We ran HSE12 on Zn₃TeSe₂ (space group I2₁2₁2₁) (remark: doubtful: it includes the strain energy of another functional's geometry) and found that its enthalpy of mixing ΔH_mix from the P6422 end members ZnTe and ZnSe is 21.46 meV per atom.